DFT results

hexagonal TiZrN2 (P-6m2, No. 187) by GGA-PBEsol → elastic constant C13 131.9 GPa, elastic constant C33 585.1 GPa, elastic constant C44 103.4 GPa, Poisson's ratio (Hill average) 0.267, longitudinal speed of sound in a polycrystal 8.475 km/s, transverse speed of sound in a polycrystal 4.778 km/s
WTi3CN (Amm2) by PET-MAD-S 1.6 (machine-learned potential) → formation energy -0.93 eV/atom
tetragonal PdBaSiGe2 (I4mm, No. 107), (100) plane strained biaxially by +1% by LDA → volume 20.2 Å³/atom
tetragonal In2CuPSe2 (I-4m2, No. 119), under 8 GPa by evGW0@r²SCAN → theoretical smallest direct gap 0.560 eV
rhombohedral Ti3S3Se2Te (R3, No. 146) by rVV10 → volume 22.2 Å³/atom
cubic RbCsSiH6 (F-43m, No. 216) by LDA → hole mass (harmonic mean over directions) 1.371 m_e, shear modulus (Hill average) 10.97 GPa, Young's modulus (Hill average) 28.47 GPa, highest zone-centre vibration of the computed cell 1747 cm⁻¹, energy of mixing from Cs2SiH6 and Rb2SiH6 in the Fm-3m structure 5.246 meV/atom, Poisson's ratio (Hill average) 0.297
monoclinic Mg2CdSO2 (Cm, No. 8) by GGA-PBEsol (remark: doubtful) → hole mass (harmonic mean over directions) 0.515 m_e
orthorhombic SnSi3 (Cmcm, No. 63), (100) plane strained biaxially by -2.25% by AM05 → theoretical band gap 0.00 eV
2H-CuYO2 by CAM-B3LYP → median energy of the optical transitions 12.31 eV
cubic WSc3O (Pm-3m, No. 221), same cell size and shape as Sc3NbO by HSE → theoretical band gap 0.00 eV
orthorhombic Zn2InBaGe (Imm2, No. 44) by SevenNet-l3i5 (machine-learned potential) → bulk modulus 38 GPa
L10 IrTa by HSE12s → bulk modulus 310 GPa